Relaxed structures from a DFT study of the ligand transfer F* + SiHCl(CH3)2 → Cl* + SiHF(CH3)2, which hands Cl to a top Zr atom (originally bonded to 6 F) on amorphous ZrF4

They can include metastable forms and reference structures, such as a clean host or a free molecule. Learned potentials proposed many of the starting structures, and made any amorphous part.

A slab (C2ClF84H7SiZr21), relaxed in r2SCAN+rVV10 with the first 29 atoms held:
116
Lattice="11.8 0 0 0 11.8 0 0 0 27.5" pbc="T T F"
F 5.17 3.667 6
F 0.532 4.225 6.299
F 5.885 0.834 6.603
F 3.021 1.759 6.646
F 0.841 9.251 6.901
F 9.832 0.775 7.142
Zr 4.769 2.257 7.186
F 8.232 7.753 7.41
F 10.081 3.403 7.685
F 5.358 6.38 7.696
F 0.776 6.566 7.722
Zr 11.765 4.638 8.037
F 10.121 5.927 7.964
F 6.467 2.883 8.49
F 3.026 7.664 8.563
Zr 1.106 8.451 8.568
F 0.235 2.608 8.72
F 3.941 3.478 8.74
F 10.767 8.273 8.673
F 2.725 10.107 8.707
Zr 10.246 1.605 8.766
F 4.37 0.72 8.857
F 1.751 4.505 8.991
F 11.655 0.06 9.06
Zr 8.93 7.241 9.077
F 4.989 9.115 9.229
Zr 4.928 7.051 9.395
F 8.822 0.213 9.552
F 8.221 5.291 9.582
F 6.933 7.458 9.739
F 8.896 2.817 9.779
F 8.556 9.29 9.774
Zr 4.127 10.89 9.97
F 11.135 4.887 10.104
F 5.769 5.199 10.102
F 3.423 5.904 10.116
F 0.644 9.711 10.077
F 6.309 10.95 10.054
F 0.789 7.118 10.245
Zr 7.021 3.525 10.334
Zr 3.119 3.906 10.595
F 2.259 11.649 10.566
F 2.138 2.291 10.686
F 10.877 1.417 10.858
F 5.016 3.014 10.894
F 9.988 7.077 10.886
F 7.048 1.676 11.029
Zr 8.117 10.832 11.071
Zr 0.301 11.568 11.111
F 10.28 10.61 11.162
F 3.563 9.525 11.404
F 1.439 4.787 11.47
F 4.941 7.471 11.496
F 4.492 0.244 11.636
Zr 11.647 6.091 11.778
F 7.734 4.138 12.106
F 2.425 7.277 12.286
F 8.299 9.236 12.338
F 8.881 0.403 12.361
F 3.909 4.636 12.369
F 0.762 10.173 12.502
F 6.59 11.027 12.515
F 10.068 5.1 12.603
F 0.825 0.956 12.657
F 11.609 7.858 12.797
F 8.084 6.707 13.048
Zr 3.889 8.204 13.165
F 2.312 3.096 13.489
F 0.549 5.508 13.588
F 6.001 8.303 13.604
Zr 5.244 0.347 13.705
F 5.019 2.42 13.66
F 4.39 10.183 13.66
F 3.211 0.648 13.934
F 9.094 2.755 13.899
F 6.217 4.743 13.938
F 10.56 10.922 13.922
Zr 8.327 4.82 14.108
F 4.18 6.449 14.103
F 7.141 1.117 14.152
F 2.198 8.814 14.279
Zr 7.918 8.418 14.351
Zr 9.202 0.702 14.467
Zr 4.108 4.187 14.463
F 9.936 8.525 14.548
Zr 0.152 9.399 14.45
F 8.208 10.582 14.537
F 11.144 1.395 14.684
Zr 1.505 1.559 14.744
F 1.186 11.208 14.741
F 10.255 5.171 15.13
F 2.411 5.163 15.294
F 8.093 6.582 15.348
F 0.291 7.398 15.33
F 0.567 3.396 15.404
F 5.279 11.746 15.538
F 3.27 2.655 15.581
Zr 0.415 5.406 15.711
H 4.26 8.279 15.736
F 7.901 4.008 15.751
F 7.048 8.836 15.98
F 4.89 4.631 16.118
F 8.969 0.771 16.316
F 11.58 9.748 16.261
F 1.48 1.154 16.578
Si 4.072 8.295 17.225
H 2.879 10.451 17.212
F 11.773 5.252 17.529
H 5.639 6.443 17.609
Cl 2.312 7.187 17.569
H 4.584 10.651 17.637
C 3.708 10.016 17.777
C 5.418 7.391 18.102
H 6.327 7.992 18.13
H 3.435 10.023 18.834
H 5.101 7.179 19.125

A slab (C2ClF84H7SiZr21), relaxed in r2SCAN+rVV10 with the first 29 atoms held:
116
Lattice="11.8 0 0 0 11.8 0 0 0 27.5" pbc="T T F"
F 5.17 3.667 6
F 0.532 4.225 6.299
F 5.885 0.834 6.603
F 3.021 1.759 6.646
F 0.841 9.251 6.901
F 9.832 0.775 7.142
Zr 4.769 2.257 7.186
F 8.232 7.753 7.41
F 10.081 3.403 7.685
F 5.358 6.38 7.696
F 0.776 6.566 7.722
Zr 11.765 4.638 8.037
F 10.121 5.927 7.964
F 6.467 2.883 8.49
F 3.026 7.664 8.563
Zr 1.106 8.451 8.568
F 0.235 2.608 8.72
F 3.941 3.478 8.74
F 10.767 8.273 8.673
F 2.725 10.107 8.707
Zr 10.246 1.605 8.766
F 4.37 0.72 8.857
F 1.751 4.505 8.991
F 11.655 0.06 9.06
Zr 8.93 7.241 9.077
F 4.989 9.115 9.229
Zr 4.928 7.051 9.395
F 8.822 0.213 9.552
F 8.221 5.291 9.582
F 6.933 7.459 9.738
F 8.897 2.819 9.783
F 8.558 9.288 9.772
Zr 4.13 10.893 9.964
F 11.141 4.891 10.101
F 5.77 5.201 10.097
F 3.421 5.904 10.11
F 0.644 9.71 10.078
F 6.312 10.947 10.055
F 0.786 7.118 10.246
Zr 7.021 3.529 10.334
Zr 3.115 3.911 10.604
F 2.26 11.649 10.565
F 2.139 2.293 10.665
F 10.876 1.412 10.858
F 5.006 3.031 10.914
F 9.989 7.082 10.887
F 7.038 1.682 11.026
Zr 8.118 10.824 11.075
Zr 0.301 11.563 11.107
F 10.283 10.606 11.163
F 3.552 9.515 11.384
F 1.436 4.785 11.481
F 4.953 7.459 11.493
F 4.493 0.233 11.633
Zr 11.643 6.092 11.784
F 7.714 4.139 12.116
F 2.42 7.265 12.273
F 8.299 9.237 12.341
F 8.877 0.398 12.363
F 3.915 4.705 12.374
F 0.776 10.173 12.504
F 6.588 11.024 12.519
F 0.824 0.962 12.648
F 10.064 5.079 12.568
F 11.614 7.864 12.802
F 8.09 6.704 13.052
Zr 3.885 8.212 13.127
F 2.367 3.076 13.433
F 5.035 2.418 13.646
F 0.527 5.518 13.605
F 5.997 8.322 13.61
Zr 5.245 0.343 13.711
F 4.379 10.175 13.66
F 3.209 0.639 13.907
F 9.1 2.742 13.892
F 6.193 4.763 13.946
F 10.561 10.907 13.917
Zr 8.34 4.818 14.106
F 7.141 1.107 14.165
F 4.175 6.552 14.193
F 2.225 8.798 14.298
Zr 4.123 4.188 14.439
Zr 7.914 8.408 14.372
Zr 9.204 0.692 14.471
Zr 0.159 9.395 14.45
F 8.206 10.573 14.55
F 9.937 8.516 14.555
F 11.144 1.378 14.68
Zr 1.509 1.559 14.712
F 1.187 11.208 14.737
F 10.242 5.212 15.078
F 2.412 5.128 15.231
F 0.578 3.401 15.305
F 0.298 7.399 15.35
F 8.075 6.559 15.351
F 3.283 2.64 15.547
F 5.247 11.756 15.542
F 7.895 3.983 15.733
Zr 0.415 5.397 15.732
F 7.06 8.797 16.006
F 4.858 4.607 16.131
F 8.97 0.765 16.321
F 11.575 9.748 16.257
F 1.46 1.197 16.556
F 11.511 4.933 17.421
Cl 2.029 6.83 17.568
H 3.058 3.523 17.702
H 5.174 5.826 18.189
H 1.51 3.588 18.578
C 2.576 3.81 18.637
Si 2.902 5.571 19.076
C 4.68 6.06 19.133
H 4.796 7.124 19.341
H 2.999 3.179 19.424
H 5.184 5.502 19.927
H 2.159 5.989 20.286

A slab (C2ClF84H7SiZr21), relaxed in r2SCAN+rVV10 with the first 29 atoms held:
116
Lattice="11.8 0 0 0 11.8 0 0 0 27.5" pbc="T T F"
F 5.17 3.667 6
F 0.532 4.225 6.299
F 5.885 0.834 6.603
F 3.021 1.759 6.646
F 0.841 9.251 6.901
F 9.832 0.775 7.142
Zr 4.769 2.257 7.186
F 8.232 7.753 7.41
F 10.081 3.403 7.685
F 5.358 6.38 7.696
F 0.776 6.566 7.722
Zr 11.765 4.638 8.037
F 10.121 5.927 7.964
F 6.467 2.883 8.49
F 3.026 7.664 8.563
Zr 1.106 8.451 8.568
F 0.235 2.608 8.72
F 3.941 3.478 8.74
F 10.767 8.273 8.673
F 2.725 10.107 8.707
Zr 10.246 1.605 8.766
F 4.37 0.72 8.857
F 1.751 4.505 8.991
F 11.655 0.06 9.06
Zr 8.93 7.241 9.077
F 4.989 9.115 9.229
Zr 4.928 7.051 9.395
F 8.822 0.213 9.552
F 8.221 5.291 9.582
F 6.933 7.458 9.738
F 8.897 2.817 9.779
F 8.557 9.289 9.776
Zr 4.128 10.89 9.969
F 11.138 4.887 10.104
F 5.769 5.199 10.103
F 3.424 5.903 10.117
F 0.643 9.712 10.076
F 6.309 10.949 10.056
F 0.79 7.118 10.245
Zr 7.021 3.525 10.335
Zr 3.12 3.905 10.597
F 2.26 11.65 10.567
F 2.137 2.291 10.682
F 10.876 1.417 10.858
F 5.015 3.012 10.894
F 9.989 7.076 10.886
F 7.049 1.675 11.03
Zr 8.118 10.831 11.074
Zr 0.302 11.569 11.109
F 10.281 10.612 11.162
F 3.56 9.524 11.402
F 1.441 4.787 11.472
F 4.944 7.473 11.495
F 4.491 0.241 11.638
Zr 11.648 6.092 11.779
F 7.736 4.14 12.104
F 2.423 7.275 12.281
F 8.299 9.239 12.342
F 8.879 0.4 12.366
F 3.916 4.639 12.369
F 0.76 10.175 12.5
F 6.589 11.027 12.519
F 10.069 5.094 12.597
F 0.822 0.96 12.658
F 11.605 7.86 12.797
F 8.087 6.708 13.049
Zr 3.887 8.205 13.157
F 2.323 3.091 13.478
F 0.547 5.512 13.59
F 5.997 8.307 13.612
Zr 5.245 0.346 13.707
F 5.025 2.417 13.659
F 4.386 10.18 13.664
F 3.212 0.647 13.936
F 9.101 2.748 13.889
F 6.226 4.736 13.943
F 10.555 10.919 13.925
Zr 8.342 4.817 14.105
F 4.19 6.456 14.095
F 7.14 1.116 14.157
F 2.196 8.815 14.272
Zr 7.916 8.413 14.359
Zr 0.149 9.401 14.446
Zr 9.2 0.701 14.472
Zr 4.121 4.19 14.463
F 8.203 10.577 14.547
F 9.936 8.526 14.558
F 11.142 1.39 14.696
Zr 1.505 1.564 14.737
F 1.183 11.212 14.734
F 10.263 5.183 15.118
F 2.417 5.168 15.276
F 8.097 6.574 15.349
F 0.297 7.404 15.33
F 0.573 3.402 15.385
F 5.278 11.739 15.54
F 3.277 2.663 15.578
F 7.924 3.994 15.745
Zr 0.426 5.412 15.716
H 4.178 8.217 15.791
F 7.046 8.816 15.991
F 4.886 4.658 16.119
F 8.956 0.769 16.32
F 11.6 9.746 16.263
F 1.488 1.159 16.571
H 2.557 10.358 17.134
Si 3.925 8.307 17.263
F 11.725 5.191 17.513
H 4.246 10.711 17.517
Cl 2.247 7.07 17.624
C 3.421 10.022 17.709
H 5.574 6.583 17.831
C 5.303 7.561 18.232
H 6.181 8.207 18.198
H 3.16 10.08 18.768
H 4.995 7.435 19.272

A slab (C2ClF84H7SiZr21), relaxed in r2SCAN+rVV10 with the first 29 atoms held:
116
Lattice="11.8 0 0 0 11.8 0 0 0 27.5" pbc="T T F"
F 5.17 3.667 6
F 0.532 4.225 6.299
F 5.885 0.834 6.603
F 3.021 1.759 6.646
F 0.841 9.251 6.901
F 9.832 0.775 7.142
Zr 4.769 2.257 7.186
F 8.232 7.753 7.41
F 10.081 3.403 7.685
F 5.358 6.38 7.696
F 0.776 6.566 7.722
Zr 11.765 4.638 8.037
F 10.121 5.927 7.964
F 6.467 2.883 8.49
F 3.026 7.664 8.563
Zr 1.106 8.451 8.568
F 0.235 2.608 8.72
F 3.941 3.478 8.74
F 10.767 8.273 8.673
F 2.725 10.107 8.707
Zr 10.246 1.605 8.766
F 4.37 0.72 8.857
F 1.751 4.505 8.991
F 11.655 0.06 9.06
Zr 8.93 7.241 9.077
F 4.989 9.115 9.229
Zr 4.928 7.051 9.395
F 8.822 0.213 9.552
F 8.221 5.291 9.582
F 6.933 7.46 9.736
F 8.897 2.819 9.784
F 8.558 9.288 9.774
Zr 4.13 10.893 9.964
F 11.141 4.892 10.098
F 5.77 5.2 10.096
F 3.423 5.903 10.114
F 0.643 9.711 10.077
F 6.311 10.947 10.058
F 0.784 7.119 10.247
Zr 7.021 3.528 10.334
Zr 3.114 3.91 10.61
F 2.261 11.649 10.564
F 2.137 2.292 10.656
F 10.877 1.412 10.859
F 5.006 3.03 10.916
F 9.987 7.085 10.888
F 7.038 1.681 11.027
Zr 8.12 10.825 11.076
Zr 0.302 11.563 11.105
F 10.283 10.607 11.164
F 3.547 9.51 11.375
F 1.433 4.785 11.485
F 4.96 7.461 11.493
F 4.489 0.226 11.641
Zr 11.637 6.091 11.782
F 7.706 4.142 12.115
F 2.416 7.264 12.271
F 8.306 9.24 12.346
F 8.878 0.397 12.366
F 3.914 4.699 12.382
F 10.057 5.07 12.548
F 0.776 10.169 12.501
F 6.588 11.022 12.521
F 0.83 0.955 12.647
F 11.605 7.868 12.802
F 8.097 6.709 13.054
Zr 3.885 8.211 13.118
F 2.371 3.049 13.419
F 0.508 5.526 13.605
F 6.002 8.336 13.612
Zr 5.248 0.335 13.718
F 5.037 2.406 13.666
F 4.365 10.169 13.654
F 3.218 0.629 13.943
F 9.097 2.742 13.887
F 10.56 10.904 13.925
F 6.202 4.749 13.962
Zr 8.343 4.819 14.106
F 7.141 1.107 14.172
F 4.193 6.561 14.179
F 2.217 8.792 14.295
Zr 7.915 8.411 14.376
Zr 0.155 9.391 14.441
Zr 9.202 0.695 14.474
Zr 4.125 4.184 14.453
F 9.938 8.524 14.573
F 8.205 10.575 14.553
F 11.142 1.38 14.672
Zr 1.508 1.562 14.71
F 1.184 11.203 14.733
F 10.251 5.232 15.046
F 2.397 5.136 15.15
F 0.57 3.412 15.282
F 8.068 6.563 15.352
F 0.294 7.396 15.35
F 5.273 11.702 15.54
F 3.266 2.66 15.562
F 7.924 3.987 15.741
Zr 0.415 5.397 15.734
F 7.068 8.802 16.016
F 4.823 4.685 16.132
F 8.979 0.762 16.324
F 11.625 9.729 16.27
H 3.585 8.91 16.503
F 1.445 1.196 16.551
H 4.594 7.435 16.597
F 1.839 6.438 17.147
C 4.034 8.173 17.174
Cl 11.283 4.87 17.829
H 4.755 8.706 17.799
Si 2.757 7.349 18.216
H 1.087 9.147 18.333
C 1.551 8.462 19.045
H 3.324 6.32 19.111
H 0.763 7.887 19.535
H 2.053 9.06 19.808

A slab (C2ClF84H7SiZr21), relaxed in r2SCAN+rVV10 with the first 29 atoms held:
116
Lattice="11.8 0 0 0 11.8 0 0 0 27.5" pbc="T T F"
F 5.17 3.667 6
F 0.532 4.225 6.299
F 5.885 0.834 6.603
F 3.021 1.759 6.646
F 0.841 9.251 6.901
F 9.832 0.775 7.142
Zr 4.769 2.257 7.186
F 8.232 7.753 7.41
F 10.081 3.403 7.685
F 5.358 6.38 7.696
F 0.776 6.566 7.722
Zr 11.765 4.638 8.037
F 10.121 5.927 7.964
F 6.467 2.883 8.49
F 3.026 7.664 8.563
Zr 1.106 8.451 8.568
F 0.235 2.608 8.72
F 3.941 3.478 8.74
F 10.767 8.273 8.673
F 2.725 10.107 8.707
Zr 10.246 1.605 8.766
F 4.37 0.72 8.857
F 1.751 4.505 8.991
F 11.655 0.06 9.06
Zr 8.93 7.241 9.077
F 4.989 9.115 9.229
Zr 4.928 7.051 9.395
F 8.822 0.213 9.552
F 8.221 5.291 9.582
F 6.935 7.457 9.73
F 8.894 2.818 9.78
F 8.556 9.287 9.768
Zr 4.13 10.893 9.965
F 11.132 4.892 10.105
F 5.768 5.198 10.096
F 3.423 5.908 10.12
F 0.646 9.709 10.078
F 6.312 10.946 10.053
Zr 7.015 3.523 10.326
F 0.79 7.117 10.251
Zr 3.114 3.913 10.613
F 2.26 11.653 10.563
F 2.132 2.299 10.668
F 10.878 1.414 10.858
F 5.004 3.028 10.916
F 9.991 7.099 10.892
F 7.036 1.676 11.021
Zr 8.12 10.822 11.072
Zr 0.303 11.563 11.11
F 10.286 10.605 11.157
F 3.547 9.505 11.367
F 1.429 4.792 11.492
F 4.989 7.471 11.492
F 4.491 0.235 11.636
Zr 11.635 6.094 11.781
F 7.716 4.115 12.105
F 2.453 7.253 12.288
F 8.325 9.231 12.339
F 8.886 0.387 12.367
F 3.907 4.696 12.383
F 0.782 10.174 12.504
F 6.601 11.028 12.514
F 10.021 5.129 12.576
F 0.822 0.953 12.659
F 11.657 7.862 12.803
F 7.995 6.676 13.039
Zr 3.916 8.218 13.122
F 2.344 3.063 13.435
F 0.458 5.512 13.616
F 6.029 8.381 13.636
F 4.381 10.193 13.623
Zr 5.246 0.348 13.715
F 5.018 2.418 13.695
F 9.068 2.703 13.874
F 6.194 4.744 13.941
F 10.57 10.88 13.93
F 3.213 0.64 13.953
Zr 8.313 4.761 14.086
F 7.147 1.08 14.176
F 4.252 6.579 14.186
F 2.269 8.828 14.285
Zr 7.962 8.369 14.352
Zr 9.208 0.656 14.474
Zr 4.079 4.215 14.47
F 9.992 8.464 14.538
Zr 0.203 9.379 14.458
F 8.222 10.531 14.566
F 11.131 1.369 14.681
Zr 1.506 1.56 14.73
F 1.188 11.196 14.751
F 10.245 4.884 15.085
F 2.37 5.246 15.084
F 0.565 3.392 15.319
F 8.267 6.504 15.317
F 0.473 7.379 15.382
F 5.273 11.701 15.533
F 3.223 2.689 15.58
F 7.835 3.949 15.732
Zr 0.362 5.377 15.732
F 7.177 8.681 16.036
F 4.839 4.665 16.129
F 8.969 0.783 16.325
F 11.568 9.712 16.258
F 1.424 1.185 16.568
F 10.614 6.196 17.149
H 9.317 3.433 17.475
H 7.49 5.879 17.667
Cl 1.396 5.047 17.832
H 8.135 7.426 18.237
H 10.831 3.365 18.415
C 9.822 3.775 18.381
C 8.103 6.353 18.434
Si 9.784 5.613 18.508
H 9.27 3.355 19.227
H 7.611 6.207 19.399
H 10.598 6.144 19.62
